Simulation summary

| formula | symmetry | system | theory | remark | solution energy E_sol excluding zero-point energy [eV] | impurity solution energy after r2SCAN zero-point correction [eV] |
|---|---|---|---|---|---|---|
| MoN (molybdenum mononitride) | Pnma | one B atom captured by the N monovacancy, relative to the defect-free crystal, B adjacent to 6 Mo, B2H6 as B source and H2 as by-product, pure N as reservoir for the removed N | r2SCAN+rVV10 on rescaled r2SCAN geometries | not checked against measurements; the defect's cell may have distorted, which slightly raises its energy | 1.39 | 1.07 |